{"compound": "NTaV2(010)", "space_group": "C2/m", "system": "8.7 Å thin film", "method": "rev-vdW-DF2", "density of states within about 0.2 eV of the Fermi energy [states/eV per atom]": 0.840}
{"compound": "Al5CdGa5O16", "space_group": "Cm", "system": "Ge replacing Ga (Ge_Ga) (site 3 of 4), 1-in-5 replacement", "method": "r²SCAN", "remark": "doubtful: the moment doesn't fit the electron count, so bands are partly filled on this k-mesh", "calculated max. energy gap near E_F [eV]": 1.482, "calculated E_LUMO − E_HOMO [eV]": 0.000}
{"compound": "Ga2VZr6", "system": "slab model of the (10-10) surface, around 13 Å in thickness, indices relative to the ordered structure's axes, outermost Ga exchanged for In", "method": "HISS", "E_vac − E_F [eV]": 3.88}
{"compound": "Mo5N6Ti", "space_group": "I4/mmm", "method": "r²SCAN", "theoretical density [g/cm³]": 7.378, "average nearest-neighbor distance [Å]": 2.046, "lattice constant a [Å]": 5.806, "cell length c [Å]": 8.167, "average distance d_avg from Mo to the 4 nearest atoms [Å]": 2.047, "average distance d_avg from Ti to the 4 nearest atoms [Å]": 2.062}
{"compound": "AsGa3P2(100)", "space_group": "C2/m", "system": "11.8 Å thin film", "method": "HSE06", "electron affinity (EA) [eV]": 3.77}
{"compound": "IrTa", "space_group": "Pmma", "system": "Cu replacing Ir (Cu_Ir) (site 1 of 2), 1-in-12 replacement", "method": "HSE06", "density of states within about 0.4 eV of the Fermi energy [states/eV per atom]": 0.613}
{"compound": "wurtzite zinc telluride", "space_group": "P6_3mc", "system": "Sn replacing Zn (Sn_Zn), 1-in-18 replacement", "method": "HSE06", "lattice constant a [Å]": 4.372, "cell length c [Å]": 7.210, "average distance from the dopant site to its 4 nearest neighbors [Å]": 3.022, "relative change in volume per atom [%]": 2.761}
{"compound": "AsSb3Se8", "space_group": "Cm", "method": "rev-vdW-DF2", "ΔE_f [eV per atom]": -0.18}